First-principles data

compound  symmetry  system  theory  remark  result
Rb$_2$NaInF$_6$  I4/m, #87  +3.6% biaxial strain in the (110) plane  r2SCAN  doubtful  strain energy per atom 10.89 meV/atom; mean in-plane stress (negative in compression) 2.682 GPa
AlTiSr2O6  Fm-3m  -  PBEsol  -  volume per atom 11 Å³/atom
Pb$_2$CdSnTe$_4$  R3m, #160  -  PBE0+SOC  -  theoretical minimum direct energy gap 0.866 eV
orthorhombic potassium niobium oxide  -  +3.38% shear strain between [001] and [100]  vdW-DF3-opt2  -  strain energy per atom 3.679 meV/atom; σ$_{shear}$ 2.795 GPa
hafnium digermanide  P6$_2$22, #180  -  rev-vdW-DF2  without LO-TO splitting  top zone-centre optical mode 212 cm⁻¹
MgGa$_4$P$_4$S  R3m, #160  on the lattice of CdGa4P4S  r2SCAN  -  ε$_s$ 11
GaAl$_2$B$_2$N$_5$  R3m, #160  -2.25% biaxial strain in the (0001) plane  r2SCAN  -  volume per atom 9 Å³/atom
ZnSc$_2$Hf  P4/mmm, #123  -  r²SCAN+SOC  -  volume per atom 21 Å³/atom
PtNi$_2$Ga  P4/mmm, #123  -  r2SCAN  -  theoretical density 12.70 g cm⁻³; average distance from each atom to its closest neighbor 2.589 Å; a 3.661 Å; cell parameter along the c axis 3.728 Å; Pt-site bond length averaged over the 12 nearest neighbours 2.605 Å
Zn$_3$GeN  Pm$\bar{3}$m, #221  -  HSE06  -  ΔE$_f$ 0.4 eV per atom
CdPbPAs  I2$_1$2$_1$2$_1$, #24  -  LAK  doubtful: it includes the strain energy of another functional's geometry  ΔE$_f$ 0.0 eV per atom
TiAu$_4$  I4/m, #87  +0.8% biaxial strain in the (110) plane  PET-OMAD-S (machine-learned potential)  -  strain energy per atom 1.191 meV/atom; mean in-plane stress (negative in compression) 1.449 GPa
TiMoGe$_2$Si$_2$  Amm2, #38  -1% uniaxial strain along [001]  r2SCAN  -  density of states within about 0.2 eV of the Fermi energy 0.390 states/eV per atom; strain energy per atom 1.527 meV/atom; uniaxial stress (tension positive) -3.318 GPa
CdZn$_3$Se$_4$  P$\bar{4}$m2, #115  -0.75% biaxial strain in the (110) plane  r2SCAN  without LO-TO splitting  top zone-centre optical mode 231 cm⁻¹
calcium diantimonide  Cmcm, #63  -  PET-OMAD-S (machine-learned potential)  -  softest optical mode frequency at q = 0 (negative if unstable) -27.46 cm⁻¹
SnF2  C2/m  -  r²SCAN+rVV10  -  softest optical mode frequency at q = 0 (negative if unstable) -168.1 cm⁻¹
NiAg8  I4/mmm  -  MACE-MPA-0 (machine-learned potential)  -  modulus of rigidity (Hill average) 29.06 GPa; VRH Young's modulus 78.57 GPa; single-crystal elastic constant C11 136.2 GPa; single-crystal elastic constant C12 48.93 GPa; single-crystal elastic constant C13 78.97 GPa; single-crystal elastic constant C33 108.1 GPa
MgZn$_3$Se$_3$Te  P3m1, #156  -  TASK  -  harmonic average of the effective mass of holes over crystal directions 0.374 m₀
LaPt2Sn2  I4/mmm  -  r2SCAN  -  a 4.609 Å; cell parameter along the c axis 10.75 Å; theoretical density 11.15 g cm⁻³; average distance from each atom to its closest neighbor 2.841 Å
Al$_2$B$_6$N$_5$P$_3$  P3m1, #156  -  PBEsol  without LO-TO splitting  top zone-centre optical mode 1076 cm⁻¹
Hf3VP4  P3m1  -  HSE06  -  density of states within about 0.2 eV of the Fermi energy 0.274 states/eV per atom; spin polarisation near the Fermi level -6.08 %; largest on-site spin moment 2.145 Bohr magnetons
Ca2Co2BSi  Immm  -3% biaxial strain in the (100) plane  HSE06  -  volume per atom 17 Å³/atom
Ba$_2$Ag$_2$Bi$_2$Se$_5$S  Pm, #6  -  HSE06  -  volume per atom 29 Å³/atom
ZrSnSe$_3$Te  P3m1, #156  -  SCAN  doubtful: it includes the strain energy of another functional's geometry  ΔE$_f$ -0.8 eV per atom
Cd$_2$Hg$_2$ZnTe$_5$  Cm, #8  -  revPBE0  -  volume per atom 35 Å³/atom
TiP-type zirconium monoarsenide  P6$_3$/mmc, #194  +3.6% shear strain between [11-20] and [0001]  HSE06  -  density of states within about 0.2 eV of the Fermi energy 0.256 states/eV per atom
Ca2PdAl3  R-3m  -  LDA  -  ΔE$_f$ -0.6 eV per atom
BaSrZn$_3$O$_5$  Amm2, #38  -  LDA  -  ΔE$_f$ -2.1 eV per atom
Mg3HgSSe3  Amm2  -  r2SCAN  -  volume per atom 26 Å³/atom
Hf$_3$TiPd$_2$  P4mm, #99  -2.4% biaxial strain in the (001) plane  MACE-MPA-0 (machine-learned potential)  without LO-TO splitting  top zone-centre optical mode 240 cm⁻¹
Sn4SSe7  P3m1  -  rVV10  -  ΔE$_f$ -0.3 eV per atom
Au$_2$AsPSe$_8$  C2, #5  -  PBEsol  -  m$_e$* 0.54 m₀